Calculated properties

With OFR2, we obtain for cubic FeBaO$_{3}$ (under 1.5 GPa pressure) an average DOS within approximately ±0.2 eV of the Fermi level of 0.228 states/eV per atom, a spin polarization around the Fermi energy of -22.04 % and a largest on-site spin moment of 2.853 Bohr magnetons.